First-principles data

O at the (10-11)[1-210] symmetric tilt boundary in hexagonal close-packed Ru, interstitial dopant, areal concentration 7.6×10¹⁸ m⁻² by LAK + Landauer transport (remark: the same calculation in r2SCAN missed its lab check on pure metals' clean boundaries; may not be converged) → solute contribution to the specific grain boundary resistance 0.302 fΩ m², RA product 0.590 fΩ m², mean electron reflection probability 49.0 %, Landauer conductance per unit cross-sectional area 0.8297 ×10¹⁵ S/m²
a-In-Zn-O (cation ratio In:Zn = 2:1), In atom (bonded to 6 O at 2.13 to 2.25 Å), no defects, quench #2 by LAK on r²SCAN geometries (remark: such values missed their lab check, which had only other elements; a learned potential made the glass) → ¹¹⁵In nuclear quadrupole coupling constant (C_Q) 155 MHz